DFT results

With rev-vdW-DF2 on r2SCAN+rVV10 geometries, we obtain for one HCl molecule in amorphous SiO2 (at one cell's bottleneck, in a ring of 7 Si and 7 O atoms, centred 2.22 Å from the nearest atom of the undisturbed glass, closest contact H to O 2.04 Å) (remark: not checked against measurements; a learned potential made the glass) a barrier to permeation (highest point of the easiest path through the glass, relative to the free gas) of 1.40 eV and a barrier to diffusion (highest point of the easiest path through the glass, relative to the lowest site) of 1.77 eV.